Compound  Symmetry  Case  Method  Remark  Result  lab value
FMnO3Sr2  No. 129  -  optB88-vdW  not the ground state  net spin moment 0.57 μB per atom  -
Ge2MgRh2Sr  No. 99  -  r²SCAN+SOC  -  near-Fermi-level density of states (DOS, window half-width ≈ 0.4 eV) 0.379 states/eV per atom  -
zinc-blende aluminum nitride  -  Ru incorporated on the Al sublattice, dopant: Ru, 6.25%  PBEsol0  doubtful  calculated widest DOS gap near the Fermi level EF 1.721 eV  undoped AlN (zinc blende, F-43m): band gap = 5.34 eV (indirect)
akimotoite (magnesium metasilicate)  No. 148  Br incorporated on the O sublattice, dopant: Br, 2.38%  HSE06  -  a-axis length 4.784 angstrom; cell length c 13.78 angstrom; average of the 3 shortest interatomic distances from the doping site 2.396 angstrom; relative change in mean atomic volume 4.854 %  -